ωB97M-V//PBE0-D3(BJ) predicts that the gas-phase reaction PH2Me → PH + CH4 (remark: not checked against measurements) has a reaction enthalpy at 298 K of 192.0 kJ/mol, a free energy change ΔG for the reaction at 298 K, 1 bar of 155 kJ/mol, a free energy change ΔG for the reaction at 500 K, 1 bar of 130 kJ/mol and a free energy change ΔG for the reaction at 700 K, 1 bar of 105 kJ/mol.

PBE0-D3(BJ)//ωB97X-D3(BJ) gives the insertion reaction RhCl(CO)2 + SiCl2 → Rh(SiCl3)(CO)2 in the gas phase (remark: the same calculation in ωB97M-V missed its lab check on transition metals' reaction enthalpies) an enthalpy of reaction at 298 K of -229.8 kJ/mol.

PBE0-D3(BJ) gives the gas-phase reaction Al(nBu)Cl2 → AlHCl2 + C4H8 (C4H8: 1-butene) (remark: not checked against measurements) a reaction enthalpy at 298 K of 142.3 kJ/mol and a reaction entropy ΔS_r (298 K, 1 bar) of 168 J/(mol K).

ωB97M-V//ωB97X-D3(BJ) predicts that the gas-phase oxidative addition Ir(EtCp) + HI → IrH(EtCp)I (remark: this method missed its lab check on transition metals' reaction enthalpies; strong spin-orbit coupling is left out) has an enthalpy of reaction at 298 K of -377.4 kJ/mol, a reaction Gibbs energy Δ_rG at 100 °C and 1 bar of -314.3 kJ/mol, a reaction Gibbs energy Δ_rG at 200 °C and 1 bar of -296.8 kJ/mol, a reaction Gibbs energy Δ_rG at 300 °C and 1 bar of -279.3 kJ/mol and a reaction Gibbs energy Δ_rG at 400 °C and 1 bar of -261.8 kJ/mol.

PBE0-D3(BJ)//ωB97X-D3(BJ) predicts that the gas-phase oxidative addition Ru(dmbd)(CO)2 + CH3OH → RuH(CH3O)(dmbd)(CO)2 (dmbd: 2,3-dimethylbutadiene) (remark: the same calculation in ωB97M-V missed its lab check on transition metals' reaction enthalpies; a species has a lower, rearranged form; the path may end in a higher isomer of the product) has an enthalpy of reaction at 298 K of 21.3 kJ/mol.

r2SCAN+rVV10//PBE0-D3(BJ) gives the gas-phase reaction Si(CH3)3(N(CH3)2) → Si(CH2)(CH3)(N(CH3)2) + CH4 (remark: not checked against measurements) a reaction enthalpy at 298 K of 198.9 kJ/mol.

PBE0-D3(BJ) gives the gas-phase reaction AlH2(acac) → AlH(CH3C(O)CHC(CH2)O) + H2 (acac: acetylacetonate) (remark: the same calculation in ωB97M-V missed its lab check) a reaction enthalpy at 298 K of 126.0 kJ/mol and a reaction entropy ΔS at T = 298 K and p = 1 bar of 110 J/(mol K).

CCSD(T)//ωB97X-D3(BJ) predicts that the protonolysis reaction WF6(g) + HI(g) → WF5I(g) + HF(g) (remark: the same calculation in ωB97M-V missed its lab check on transition metals' reaction enthalpies) has an enthalpy of reaction at 298 K of 53.6 kJ/mol.

CCSD(T)//ωB97X-D3(BJ) gives the MoOF3 + CH3F abstraction channel of the gas-phase MoOF4 + CH3 reaction (remark: the same calculation in ωB97M-V missed its lab check on transition metals' reaction enthalpies) an enthalpy of reaction at 298 K of -28.9 kJ/mol.

ωB97M-V//PBE0-D3(BJ) predicts that the gas-phase reaction ZnMe(NiPr2) → ZnMe(NHiPr) + propene (remark: not checked against measurements) has a reaction enthalpy at 298 K of 73.6 kJ/mol, a free energy change ΔG for the reaction at 298 K, 1 bar of 14 kJ/mol, a free energy change ΔG for the reaction at 500 K, 1 bar of -27 kJ/mol and a free energy change ΔG for the reaction at 700 K, 1 bar of -68 kJ/mol.

CCSD(T)//PBE0-D3(BJ) gives the gas-phase reaction RhHI2 → RhI + HI (remark: not checked against measurements; a ground state's spin is unsure; spin-orbit coupling is treated only roughly) a reaction enthalpy at 298 K of 176.6 kJ/mol.

ωB97M-V//PBE0-D3(BJ) predicts that the gas-phase reaction AlH2(CH3) → Al(CH3) + H2 (remark: this method missed its lab check) has a reaction enthalpy at 298 K of 113.1 kJ/mol.